DFT results

| formula | space group | method | electronic density of states near the Fermi level (within about 0.4 eV) [states/eV per atom] |
|---|---|---|---|
| Sc6Rh5Ge | Immm | r2SCAN-L | 0.496 |